First-principles data

We ran GW (G0W0@PBEsol) on ordered Hf0.25Zr0.75O2 (space group P-4m2) (+1.5% (001) biaxial strain) and found that its calculated direct band gap is 5.558 eV. When a two-dimensional crystal of TiPt2S2Se4 (-1% uniaxial strain along the shortest lattice vector) is calculated with GFN1-xTB (tight binding), the calculated direct band gap is 0.481 eV. When Cd2SeTe (space group P3m1) (-0.5% biaxial strain in the (11-20) plane) is calculated with HSE06@PBE, the calculated direct band gap is 0.994 eV. We ran mBJ on rock-salt CaS (space group Fm-3m) (remark: doubtful) and found that its calculated direct band gap is 0.418 eV. Experiment gives it a smallest direct gap of 5.34 eV (NaCl structure, 2 K, at X).